With MACE-MPA-0 (machine-learned potential), we obtain for W substituting for Ta in TaS2 (R-3m) (1 in 8) (remark: doubtful: it includes the strain energy of another functional's geometry) an energy of substitution of 1.30 eV. With HSE06, we obtain for Ga4BNP4 (Cm) a mean atomic volume of 16.5 Å³ per atom. With r2SCAN+SOC, we obtain for MgHfNiZn (F-43m) an electronic DOS in a window of about ±0.4 eV centered on the Fermi energy of 0.486 states/eV per atom. With r2SCAN+D3(BJ), we obtain for a sheet of AsSe2 (C2/m) (3 layers) a reciprocal of the direction-averaged inverse hole effective mass of 0.285 m_e. Calculations on Cs substituting for K in K2LiScCl6 (I4/m) (1 in 10) with HSE06 yield an energy of substitution of -0.10 eV. Calculations on Zr3Sn (Pm-3m) with r2SCAN yield an electronic DOS in a window of about ±0.4 eV centered on the Fermi energy of 1.115 states/eV per atom. Calculations on a neutral F interstitial in SnZnGe2O6 (R3) (40-atom cell, from the pure elements) with LDA (remark: doubtful: it includes the strain energy of another functional's geometry) yield a formation energy of -2.28 eV. Calculations on O substituting for N in Ti2InN (R3m) (1 in 7) with BEEF-vdW (remark: doubtful: it includes the strain energy of another functional's geometry) yield an energy of substitution of -1.18 eV.